Calculated properties

r²SCAN predicts that an In atom (neighbours O at 2.10, 2.10, 2.16 and 2.60 Å; nearest metal Zn at 2.91 Å; 2.24 Å from the defect) with the most spin in its sphere at an O vacancy (charge +1; the missing O was bonded to 1 In and 2 Zn; nearest metals Zn at 1.7 Å, In at 2.2 Å, Zn at 2.3 Å, Zn at 3.7 Å and In at 4.0 Å) in low-density a-InGaZnO4 model with ρ = 5.24 g·cm⁻³ (remark: a learned potential made the glass; this form is never the stable one in HSE06) has a Ns↑ − Ns↓ in the atom's PAW sphere of 0.097 electrons, a l = 1 projected spin population in the atom's PAW augmentation sphere of 0.078 electrons and a nd↑ − nd↓ in the atom's PAW sphere of 0.007 electrons.